DFT results

## SrO2 (C2/c), gap: G0W0
G0W0@r²SCAN results
calculated smallest direct gap from G₀W₀, neglecting the electron–hole interaction: 6.70 eV